First-principles data

compound, case, functional, remark, result
a-HfO₂ with a surface OH coverage of 6.7 per nm², "tris(methylcyclopentadienyl)yttrium adsorbed on a full inhibitor layer of (dimethylamino)trimethylsilane (bound by SiMe3(NMe2) + H* → SiC3H9* + C2H7N; 2.5 per nm²), less one molecule per cell,, 1.19 nm² surface unit cell", transition-state theory on optB88-vdW//r²SCAN+rVV10, not checked against measurements; one patch of a glass that a learned potential made; with estimated vibrations, "Ea(molecular desorption, 250 °C) in the Arrhenius rate law 1.25 eV; log10 of the rate coefficient for molecular desorption in s⁻¹ at 150 °C 3.4; log10 of the rate coefficient for molecular desorption in s⁻¹ at 250 °C 6.2; log10 of the rate coefficient for molecular desorption in s⁻¹ at 350 °C 8.1"
wurtzite CoO(0001) with 5.7 bridging OH per nm² (a model of cobalt's native oxide), "tricarbonyl(trimethylenemethane)ruthenium adsorbed on a full inhibitor layer of aniline (bound by aniline + OH* → C6H6N* + H2O; 3.6 per nm²), less one molecule per cell,, 1.40 nm² cell", rev-vdW-DF2//r²SCAN+rVV10, not checked against measurements; this method nearly closes the oxide's gap, molecular ΔE_ads (negative for binding) -0.57 eV
"a-Si₂N₂O with NH₂, OH and NH surface densities of 1.7, 3.4 and 3.4 nm⁻²", "bis(ethylcyclopentadienyl)ruthenium adsorbed on a full inhibitor layer of (dimethylamino)trimethylsilane (bound by SiMe3(NMe2) + H* → SiC3H9* + C2H7N; 2.5 per nm²), less one molecule per cell,, supercell area 1.18 nm², p_gas = 10 Pa", transition-state theory on HSE06-D3(BJ)//r²SCAN+rVV10, not checked against measurements; one patch of a glass that a learned potential made; the slab has a lower form; with estimated vibrations, "log10(θ) at adsorption-desorption equilibrium for the intact molecule, 250 °C, reactions ignored -7.4"
bare Rh(111) slab, "inhibitor layer of (dimethylamino)trimethylsilane (bound by SiMe3(NMe2) → SiC5H14N* + ½ H2), 0.99 nm² periodic slab, molecular surface concentration 1.0 nm⁻²", r²SCAN+rVV10, -, average length of the C–Rh bonds anchoring the molecules to the surface 2.08 Å; average length of the N–Rh bonds anchoring the molecules to the surface 2.20 Å; mean qB of the largest adsorbed fragment of each molecule -0.08 e; dipole moment change per cell with respect to the uninhibited surface (positive end outward = positive) 0.73 e Å
bare W(110), "MoO2Cl2 adsorbed on a full inhibitor layer of butanethiol (bound by BuSH → C4H9S* + ½ H2; 6.1 per nm²), 1.48 nm² cell, gas at 10 Pa", transition-state theory on optB88-vdW//r²SCAN+rVV10, "not checked against measurements; it binds more strongly between the inhibitors; rates may be too high at low temperature; the adsorbed precursor is ionized, so this holds only at about one per cell; with estimated vibrations", "log10(θ) at adsorption-desorption equilibrium for the intact molecule, 400 °C, reactions ignored -7.4"
Ru(0001) surface covered by a quarter monolayer of oxygen on hcp sites in a (2×2) pattern, "MoO2Cl2 adsorbed on a full inhibitor layer of aniline (bound by aniline → C6H6N* + ½ H2; 4.0 per nm²), 1.76 nm² surface unit cell", r²SCAN+rVV10, not checked against measurements, molecular ΔE_ads (negative for binding) -0.73 eV
bare Cu(111) slab, "reaction Ru(tmm)(CO)3 → Ru(tmm)(CO)2* + CO* (Ru(tmm)(CO)3 = tricarbonyl(trimethylenemethane)ruthenium) at a full inhibitor layer of octylphosphonic acid (bound by OctPO3H2 → PC8H18O3* + ½ H2; 5.4 per nm²), supercell area 1.48 nm², p_gas = 10 Pa", transition-state theory on rev-vdW-DF2//r²SCAN+rVV10, "not checked against measurements; a surface atom is drawn up, over an unknown barrier; from a constrained structure, not a true saddle; the final products' energy is unknown; the inhibitors move aside, over an unknown barrier; with estimated vibrations", "log10 of the site-normalized net reaction rate in s⁻¹ at 150 °C, with competing channels neglected -78.7; log10 of the site-normalized net reaction rate in s⁻¹ at 250 °C, with competing channels neglected -63.9; log10 of the site-normalized net reaction rate in s⁻¹ at 350 °C, with competing channels neglected -53.8"
"disordered RuO2 layer on Ru(0001), with 3.8 OH per nm² (a model of ruthenium's native oxide)", "(cyclopentadienyl)trimethoxohafnium adsorbed, 1.57 nm² cell, gas at 10 Pa", transition-state theory on optB88-vdW//r²SCAN+rVV10, not checked against measurements; includes a change of the surface's moments; includes a rearrangement of the surface; its electronic state is in doubt; one patch of a glass that a learned potential made, "log10(θ) at adsorption-desorption equilibrium for the intact molecule, 250 °C, reactions ignored 0.0"
"TiN (100), bare", "bis(cyclopentadienyl)nickel adsorbed on a full inhibitor layer of butanethiol (bound by BuSH → C4H9S* + ½ H2; 5.6 per nm²), less one molecule per cell,, supercell area 1.78 nm², p_gas = 10 Pa", transition-state theory on r²SCAN+rVV10, not checked against measurements; the reference layer relaxed to a lower form; with estimated vibrations, "log10(θ) at adsorption-desorption equilibrium for the intact molecule, 250 °C, reactions ignored -8.9"
Si(110) surface with each topmost Si atom capped by one hydrogen atom, "reaction Si-H* + Si3H8 → Si-SiH3* + SiH3(SiH3), supercell area 1.25 nm², p_gas = 10 Pa", transition-state theory on r²SCAN+rVV10, this method missed its lab check on sticking probabilities, "Arrhenius activation energy for reaction from the adsorbed state (250 °C) 2.29 eV; log10 A (s⁻¹), reaction from the adsorbed state, 250 °C 11.7; common logarithm of the forward reaction rate coefficient (per second, from the adsorbed state) at 250 °C -10.4; log10(k_rev/s⁻¹) at 250 °C -10.9; log10 of the reaction probability per surface collision at 250 °C -24.6"
a-SiO₂ with a surface OH coverage of 4.1 per nm², "HfCl4 adsorbed on a full inhibitor layer of (tert-butyl)(dimethylamino)dimethylsilane (bound by SiMe2(tBu)(NMe2) + H* → SiC6H15* + C2H7N; 2.1 per nm²), less one molecule per cell,, 1.45 nm² surface unit cell", ωB97M-V//r²SCAN+rVV10, not checked against measurements; one patch of a glass that a learned potential made; the slab has a lower form, molecular ΔE_ads (negative for binding) -1.32 eV
(0001) facet of hexagonal La₂O₃ bearing 10.0 hydroxyl (OH) groups per square nanometer, "reaction O-H* + Hf(NMe2)4 → O-Hf(NMe2)3* + HNMe2 (Hf(NMe2)4 = tetrakis(dimethylamido)hafnium) at a full inhibitor layer of aniline (bound by aniline + OH* → C6H6N* + H2O; 3.3 per nm²), less one molecule per cell,, 1.20 nm² surface unit cell", r²SCAN+rVV10, "not checked against measurements; the slab has a lower form; the surface has many forms, and lower ones may exist", "ΔE‡ relative to the separated reactants 0.15 eV; ΔE‡ (from the adsorbed state) 1.08 eV; transition-state destabilization by the inhibitor (positive if raised), inhibited minus uninhibited surface at their respective best sites 1.88 eV; E(adsorbed products) − E(separated reactants) -0.83 eV; net reaction energy with reactants and products at infinite separation -0.94 eV"
bare Co(0001), "reaction HfCp2Cl2 → Hf(C5H5)2Cl* + Cl* (HfCp2Cl2 = dichlorobis(cyclopentadienyl)hafnium), 0.84 nm² cell", optB88-vdW//r²SCAN+rVV10, r2SCAN+rVV10 missed its lab check on barriers; a higher saddle may lie on the way; crowded by its periodic images, ΔE‡ relative to the separated reactants -1.47 eV
a-Al₂O₃ with a surface OH coverage of 7.2 per nm², "MoO2Cl2 adsorbed on a full inhibitor layer of butylsilane (bound by SiH3(nBu) + H* → SiC4H11* + H2; 2.7 per nm²), less one molecule per cell,, 1.11 nm² surface unit cell", rev-vdW-DF2//r²SCAN+rVV10, not checked against measurements; one patch of a glass that a learned potential made; the slab has a lower form, molecular ΔE_ads (negative for binding) -0.57 eV
amorphous Si3N4 with 4.3 F and 4.3 NH per nm², "reaction N-H* + Ru(PhEt)(Et-chd) → N-Ru(PhEt)(Et-chd·H)* (Ru(PhEt)(Et-chd) = (1-ethyl-1,4-cyclohexadiene)(ethylbenzene)ruthenium), 1.16 nm² cell", HSE06-D3(BJ)//r²SCAN+rVV10, r2SCAN+rVV10 missed its lab check on barriers; a lower path may exist; crowded by its periodic images; its edge-sharing tetrahedra may be unusually reactive; one patch of a glass that a learned potential made; the saddle may be that of another motion; the slab has a lower form, ΔE‡ (from the adsorbed state) 1.75 eV
bare Ta(110) slab, "reaction Ru(tmm)(CO)3 → C7H5O3Ru* + H* (by C-H scission; Ru(tmm)(CO)3 = tricarbonyl(trimethylenemethane)ruthenium), supercell area 1.23 nm², p_gas = 10 Pa", transition-state theory on rev-vdW-DF2//r²SCAN+rVV10, this method missed its lab check on sticking probabilities, log10(k_rev/s⁻¹) at 250 °C 2.7; log10 of the reaction probability per surface collision at 250 °C 0.0